Calculated properties

| compound | space group | case | theory | remark | enthalpy of formation [eV atom⁻¹] | measured |
|---|---|---|---|---|---|---|
| Ti2NbAl8 | Cm | - | LDA | doubtful: it includes the strain energy of another functional's geometry | -0.4 | - |
| SnSi4Ge2C3 | Imm2, orthorhombic | - | LDA | doubtful: it includes the strain energy of another functional's geometry | 0.3 | - |
| PtCuAl4 | P4/mmm, tetragonal | - | PBEsol | - | -0.5 | - |
| barium disulfide (BaS2) | C2/c, monoclinic | - | PET-MAD-S 1.6 (machine-learned potential) | - | -1.7 | - |
| AlGaS3 | R3c, rhombohedral | - | PBE | - | -0.8 | - |
| SnGe4CSi14 | P1, triclinic | - | MACE-MPA-0 (machine-learned potential) | - | 0.1 | - |
| Li4Zn2SiGeO8 | Pm, monoclinic | - | PBEsol | - | -2.1 | - |
| YScN2 | P4/mmm, tetragonal | - | r2SCAN | doubtful: it includes the strain energy of another functional's geometry | -2.0 | - |
| TaNbN2 | Pmm2, orthorhombic | - | r2SCAN | doubtful: it includes the strain energy of another functional's geometry | -1.3 | - |
| SnPb3Se2Te2 | C2/m, monoclinic | - | PBE | doubtful: it includes the strain energy of another functional's geometry | -0.4 | - |
| Na4MnFeCl8 | P2/m | - | PBEsol | - | -1.4 | - |
| MoGeSi | I4mm, tetragonal | - | PET-MAD-S 1.6 (machine-learned potential) | - | -0.3 | - |
| caesium hexafluorotitanate (Cs2TiF6) | P-3m1, trigonal | - | SevenNet-0 (machine-learned potential) | - | -3.3 | - |
| VTaNbC3 | Imm2, orthorhombic | - | PET-MAD-S 1.6 (machine-learned potential) | - | -0.7 | - |
| Na4AgCl3Br2 | Immm, orthorhombic | - | PBE+D3(BJ) | doubtful: it includes the strain energy of another functional's geometry | -1.6 | - |
| In5P3Sb2 | I-4m2, tetragonal | - | r2SCAN | doubtful: it includes the strain energy of another functional's geometry | -0.3 | - |
| ZrAs2S6 | P42/m | - | PBEsol | doubtful: it includes the strain energy of another functional's geometry | -0.5 | - |
| Li5In4 | P-3m1, trigonal | - | LDA | doubtful: it includes the strain energy of another functional's geometry | -0.4 | - |
| PdTe2 | P-3m1 | - | PBE | - | -0.3 | formation enthalpy = -75.75 kJ/mol (298.15 K, solution calorimetry) |
| BaSrTi2O6 | R3m | - | WC | - | -3.2 | - |
| TiCrC2 | R-3m | - | PBEsol | - | -0.4 | - |
| VSnSe4 | C2/m | sheet, 1 layer | MACE-MPA-0 (machine-learned potential) | doubtful: it includes the strain energy of another functional's geometry | -0.4 | - |
| HfVO4 | P21/c, monoclinic | - | PBEsol | - | -2.9 | - |
| HfZr5N8 | R-3m, rhombohedral | - | LDA | doubtful: it includes the strain energy of another functional's geometry | -1.9 | - |